the reaction CHNH* → CH* + NH* on Al-terminated NiAl(100) by rev-vdW-DF2 (remark: not checked against measurements) → ΔEr (each adsorbed species calculated separately) -0.12 eV
α-cristobalite SiO2(101) surface with 4.9 single silanol groups/nm², reaction Al-O-H* + ZrCl4 → Al-O-ZrCl3* + HCl (next cycle's ligand exchange; following O-H* + AlMe3 → O-AlMe2* + CH4 and then O-AlMe2* + H2O → O-AlMe(OH)* + CH4 and then O-AlMe(OH)* + H2O → O-Al(OH)2* + CH4; the grafted Al is bonded to one O and one OH of the surface), A_cell = 1.63 nm² by r²SCAN+rVV10 (remark: this method missed its lab check on barriers; the starting surface has a lower form) → barrier height ΔE‡ referenced to the adsorbed reactant state 1.07 eV, ΔETS (vs. separated reactants) -0.72 eV, back-reaction barrier from the surface-bound products 0.23 eV, overall activation energy (maximum energy increase from any state to any later state, including desorption) 1.30 eV